First-principles data

Si(100)-(2×1) with H-Si-Si-H surface dimers (one H per dimer atom), reaction Si-H* + HfCl4 → Si-Cl* + HfHCl3 at a full inhibitor layer of butylphosphonic acid (bound by BuPO3H2 + H* → PC4H10O3* + H2; 5.1 per nm²), less one molecule per cell,, surface cell area 1.18 nm², p = 10 Pa | transition-state theory on optB88-vdW//r2SCAN+rVV10 (remark: not checked against measurements; with estimated vibrations) | log10 of the site-normalised net rate (s⁻¹) at 150 °C, parallel reactions not considered -11.0 | log10 of the site-normalised net rate (s⁻¹) at 250 °C, parallel reactions not considered -8.9 | log10 of the site-normalised net rate (s⁻¹) at 350 °C, parallel reactions not considered -7.5
Si at the (10-12)[1-210] symmetric tilt grain boundary of hcp Ru, on the Ru site under the strongest compression, 1 solute/0.69 nm² | DFT (r2SCAN) (remark: this method missed its lab check) | solute binding energy relative to a substitutional site in bulk Ru, negative if bound -1.07 eV
atomic F adsorbed on GaN(0001), with three Cl for every four top Ga atoms, coverage 0.95 per nm² | ωB97M-V//r2SCAN+rVV10 (remark: not checked against measurements; the slab has an unscreened polarization field; at best metastable, as a reacted form is lower in r2SCAN+rVV10) | ΔE_ads (negative means binding) -1.98 eV | adsorption energy referenced to half a gas-phase F2 molecule -1.16 eV
low-density a-InGaZnO4 model with ρ = 5.53 g·cm⁻³, O atom (bonded to 4 In; 2.92 Å from the defect) at an O vacancy holding two H (charge 0; as two H on metals; the missing O was bonded to 2 In and 1 Zn; nearest metals In at 2.0 Å, Zn at 2.1 Å, In at 2.1 Å, Zn at 3.6 Å and Zn at 3.6 Å) | HSE06 on r2SCAN geometries (remark: such values missed their lab check; a learned potential made the glass) | C_Q(¹⁷O) 1.97 MHz
one O2 molecule on free-standing pristine hexagonal bilayer SiO2 | HSE06-D3(BJ) on r2SCAN+rVV10 geometries (remark: r2SCAN+rVV10 missed its lab check on the few such cases measured; partly strain, at r2SCAN+rVV10's lattice constant) | energy of the penetration transition state with respect to the free gas 0.525 eV | permeation barrier from the physisorbed state 0.62 eV | overall permeation barrier measured from the well inside the opening 0.48 eV
fluorinated wurtzite ZnO(10-10), with 11.9 F per nm², ligand transfer F* + Al(CH3)3 → CH3* + AlF(CH3)2, which hands CH3 to a top Zn atom (originally bonded to 4 F and 1 O), 1.34 nm² cell | ωB97M-V//r2SCAN+rVV10 (remark: not checked against measurements; the surface is metastable, as it has a lower form) | overall reaction energy for the lowest-energy surface structure found, separated reactants to separated products -0.66 eV
dissociation of adsorbed CH2C(CH2)C(CH2)CH2 into adsorbed CH2C(CH)C(CH2)CH2 and adsorbed H on the Ru/Si-terminated (110) surface of CsCl-type RuSi | harmonic transition-state theory on rev-vdW-DF2 (remark: this method missed its lab check on barriers) | log10(k_f/s⁻¹) at 200 °C 3.5 | log10(k_f/s⁻¹) at 300 °C 5.1 | log10(k_f/s⁻¹) at 400 °C 6.2 | log10 of the reverse reaction rate per site in s⁻¹ at unit coverages and 300 °C 8.9
elementary step BC* → C* + B* over Mo(321) | RPBE//rev-vdW-DF2 (remark: only an estimate, as no saddle converged) | activation barrier relative to the adsorbed reactant 0.92 eV
amorphous Si3N4 with 4.3 NH2 and 4.3 NH per nm², carrying the product of N-H* + Mo(NtBu)2(NMe2)2 → N-Mo(NtBu)2(NMe2)* + HNMe2, reaction Mo(NtBu)2(NMe2)* + H2 → MoH(NtBu)(NHtBu)(NMe2)*, 2.33 nm² cell, gas at 10 Pa | transition-state theory on rev-vdW-DF2//r2SCAN+rVV10 (remark: not checked against measurements; its edge-sharing tetrahedra may be unusually reactive; one patch of a glass that a learned potential made; the product can fall back, so it assumes a further step that takes 1 s; the slab has a lower form; with estimated vibrations) | log10 of the site-normalised net rate (s⁻¹) at 150 °C, parallel reactions not considered -16.2 | log10 of the site-normalised net rate (s⁻¹) at 250 °C, parallel reactions not considered -15.3 | log10 of the site-normalised net rate (s⁻¹) at 350 °C, parallel reactions not considered -14.8 | log10 of the site-normalised net rate (s⁻¹) at 450 °C, parallel reactions not considered -14.4
gas-phase ion-pair formation e⁻ + SiMeCl2 → SiMeCl⁺ + Cl⁻ + e⁻ | CCSD(T)//ωB97X-D3(BJ) (remark: not checked against measurements) | thermodynamic threshold energy at 0 K 8.40 eV
gas-phase reaction GeH3(CF3) → GeH3 + CF3 | a collision-limit estimate on CCSD(T)//PBE0-D3(BJ) (remark: not checked against measurements) | upper-limit estimate of log10(k_∞ / s⁻¹) at T = 200 °C -16.8 | upper-limit estimate of log10(k_∞ / s⁻¹) at T = 300 °C -10.7 | upper-limit estimate of log10(k_∞ / s⁻¹) at T = 400 °C -6.4
rutile TiO2, (001) film at +0.5% biaxial strain, space group I212121 | DFT (PBEsol) (remark: not checked against measurements; its symmetry isn't settled) | deformation energy vs. the unstressed lattice 1.7 meV per formula unit | average in-plane stress (tensile positive) 1.6 GPa
the gas-phase reaction Zn(C2H5)Cl → ZnHCl + C2H4 | rev-vdW-DF2//PBE0-D3(BJ) (remark: not checked against measurements) | Δ_rH(298 K) 102.8 kJ/mol
isolated neutral Zr–Bi atom pair, lowest electronic state found, relative to the separated-atom limit | scalar-relativistic Hartree-Fock (remark: not checked against measurements; lacks spin-orbit coupling, which matters here) | potential energy of interaction with the atoms 1.1 Å apart 203.5 eV | potential energy of interaction with the atoms 1.2 Å apart 138.5 eV | potential energy of interaction with the atoms 1.3 Å apart 95.46 eV | potential energy of interaction with the atoms 1.4 Å apart 66.27 eV | potential energy of interaction with the atoms 1.5 Å apart 46.27 eV | potential energy of interaction with the atoms 1.6 Å apart 32.53 eV
amorphous Al2SiO5, one N2 molecule, at one cell's lowest site, centred 2.71 Å from the nearest atom of the undisturbed glass, closest contact N to Al 2.34 Å, at rest | r2SCAN+rVV10 (remark: a learned potential made the glass) | molecular Bader charge -0.04 e | molecular bond length 1.111 Å | largest single-atom displacement of the glass network 0.09 Å | E_strain (glass) 0.10 eV
missing O atom near the interface of amorphous HfO2 with amorphous InGa3Zn2O8, 4.4 Å from interface 1 in a-HfO2, coordinated by 3 Hf | hybrid DFT (HSE06) (remark: one site in one model; one charge is only metastable; the defect moves or rebonds away from this site; a lower structure may be missing; this method missed its lab check; includes rebonding) | configuration coordinate displacement ΔQ for the +2/0 transition 22.1 amu^½ Å